Calculated properties

With RPBE-D3//r2SCAN+rVV10, we obtain for Pt(MeCp)Me3 adsorbed on hydroxylated β-Ga2O3(010), with 5.8 terminal OH and 5.8 bridging OH per nm² (molecular adsorbate, areal density 0.73 nm⁻²) (remark: not checked against measurements) an E_slab+ads − E_slab − E_ads,free of -0.84 eV. With RPBE//rev-vdW-DF2, we obtain for the surface reaction Mo(C6H6)2* → Mo(cyclo[CCHCHCHCHCH])(C6H6)* + H* on Mo(321) with a preadsorbed NH coverage of 10.8 per nm² (A = 1.67 nm²) a transition-state level on the energy profile, with the gas-phase reactant as zero of 1.43 eV. Calculations on an In atom (with a share of the trapped electrons; neighbours O at 2.13, 2.23, 2.24, 2.31 and 2.60 Å; nearest metal Ga at 2.76 Å; 2.87 Å from the defect) at an O vacancy holding one H (charge -1; as H on metal; the missing O was bonded to 2 In, 1 Ga and 1 Zn; nearest metals In at 2.1 Å, Zn at 2.1 Å, Ga at 2.3 Å, In at 2.9 Å and Ga at 3.4 Å) in non-crystalline In–Ga–Zn oxide with [In]:[Ga]:[Zn] = 2:3:1 with DFT (r2SCAN) (remark: a learned potential made the glass; it may ionize in a larger cell; metals trap two of the electrons, and in HSE06 such forms are almost never as stable as charge +1) yield a Δn_s in the atomic sphere relative to the same atom without the defect of 0.10. With RPBE//rev-vdW-DF2, we obtain for the surface reaction SiHCl3* → SiCl3* + H* on CsCl-type RuSi (110), Ru/Si-terminated, carrying 14.4 Si per nm² beforehand (A = 0.97 nm²) a transition-state level on the energy profile, with the gas-phase reactant as zero of 1.23 eV. With r2SCAN+rVV10, we obtain for the reaction Si-O + CH3OH → Si-OCH3 + H-O of one molecule with one Si-O bond in SiO2 glass with six Si atoms per OH group (represented by Si36O75H6) (molecular precursor state at one 136° Si–O–Si bridge selected for a low transition state, bond to be broken 1.63 Å, 4 O on the attacked Si, 2 Si on the leaving O) (remark: the glass is a bond-switching model; other bonds change too) a r(Si_attacked–O_leaving) of 1.63 Å, a distance from the molecule-derived O to the attacked Si site of 4.31 Å, an internuclear distance r from the transferred H to the O of the attacking molecule of 0.97 Å and a leaving O–transferred H separation of 4.83 Å. Calculations on the etch step (*NH)2(*O)Si(OH) + HF(g) + HF(g) → (*NH)(*O)SiF(OH) + *NH2 + HF(g) (HF breaking the Si-N back bond, with a second HF as the proton's relay) on amorphous Si2N2O with 1.7 × 10¹⁴ NH2/cm², 3.4 × 10¹⁴ OH/cm² and 3.4 × 10¹⁴ NH/cm² (at the Si atom initially bonded to two O (1.62, 1.66 Å) and two N (1.70, 1.73 Å), 1.73 Å bond cleaved, 1.18 nm² surface cell) with HSE06-D3(BJ)//r2SCAN+rVV10 (remark: not checked against measurements; its edge-sharing tetrahedra may be unusually reactive; one patch of a glass that a learned potential made; one site of one small amorphous model; the surface is metastable, as it has a lower form) yield a reaction energy from separated reactants to separated products of -1.09 eV, an energy of reaction from infinitely separated reactants to surface-bound products prior to desorption of -1.59 eV and a desorption energy of the gas-phase product of 0.50 eV. With PBE0-D3(BJ) on r2SCAN+rVV10 geometries, we obtain for the reaction Si-C + H2 → Si-H + H-C of one molecule with one Si-C bond in non-crystalline SiCN hydrogenated to 21 at.% H (cell formula Si46N32C26H28) (one 2.03 Å bond chosen for a low-energy saddle point, first shell 2 N + 2 C around the attacked Si and 4 Si around the leaving C, whose remaining bonds make angles of 112°, 121° and 131° with that bond) (remark: the same calculation in r2SCAN+rVV10 missed its lab check on reaction energies; the glass is a bond-switching model; this glass's gap and easiest reactions may be those of defects) a reaction energy ΔE referenced to the isolated molecule and the bare glass, negative if favorable of -0.72 eV. With DD-PBE0 on HSE06 geometries, we obtain for a defect pair of N on the O site and N on the O site in anatase TiO2 in I4_1/amd (charge -1, spin 1/2, about C1 symmetry, nucleus: O with 3 Ti at 1.92 to 2.00 Å, 2.75 Å from the atom with the most spin) (remark: this charge is never the stable one) a ¹⁷O Fermi contact term of -8.53 MHz, a ¹⁷O dipolar hyperfine coupling T (A∥ = a_iso + 2T) of -6.13 MHz, a nuclear quadrupole coupling constant of ¹⁷O of -0.92 MHz and a N↑ − N↓ in the atom's Voronoi cell of 0.037 electrons. Calculations on a C atom (in C6H18SbSi2Sn; bonded to 3 H and Si; one of 6 alike) of the adsorbed product of the step O-SnCl* + Sb(SiMe3)3 → O-Sn(Sb(SiMe3)2)* + SiMe3Cl (earlier: SnCl2 binds at O-H and loses Cl as HCl) on hydroxylated α-cristobalite SiO2(101) (single silanols, 4.9 OH/nm²) (areal coverage of 0.61 per square nanometer) with PBEsol ΔSCF on r2SCAN+rVV10 geometries (remark: its lab check passed, but had no case like this; the product may have lower forms; less sure, as electrons probably drifted into a level that the hole pulls down) yield a BE(C 1s) relative to E_vac of the surface prior to adsorption (single-line experimental calibration) of 289.39 eV. With transition-state theory with Eckart tunneling on ωB97M-V//ωB97X-D3(BJ), we obtain for the gas-phase protolysis Al(C2H5)3 + HBr → Al(C2H5)2Br + C2H6 (remark: this method missed its lab check on rates; overstated, as the saddle lies below the reactants) a log10 of the high-pressure-limit rate constant (cm³ molecule⁻¹ s⁻¹) at 100 °C of -12.8, a log10 of the high-pressure-limit rate constant (cm³ molecule⁻¹ s⁻¹) at 200 °C of -12.9, a log10 of the high-pressure-limit rate constant (cm³ molecule⁻¹ s⁻¹) at 300 °C of -12.9 and a log10 of the high-pressure-limit rate constant (cm³ molecule⁻¹ s⁻¹) at 400 °C of -12.9. Calculations on a defect pair of Cu in an interstitial position and Sn on a lattice site in diamond cubic Si (charge 0, spin 1/2, about C2v symmetry, nucleus: Si with 4 Si at 2.36 Å, 4.71 Å from the atom with the most spin, mean of 2 alike) with DD-PBE0 on HSE06 geometries (remark: probably depends on the cell's size) yield a N↑ − N↓ in the atom's Voronoi cell of 0.005 electrons. Calculations on an O atom (bonded to 3 In; 3.83 Å from the defect) at an O vacancy holding one H (charge -1; as H on metal; the missing O was bonded to 3 In; nearest metals In at 1.7 Å, In at 1.9 Å, In at 2.3 Å, Zn at 3.0 Å and In at 3.8 Å) in amorphous InZnO_x (In/Zn = 5/1) with DFT (r2SCAN) (remark: such values missed their lab check; a learned potential made the glass; it may ionize in a larger cell; metals trap two of the electrons, and in HSE06 such forms are almost never as stable as charge +1) yield a ¹⁷O C_Q of 2.98 MHz and a quadrupole asymmetry parameter η of 0.81.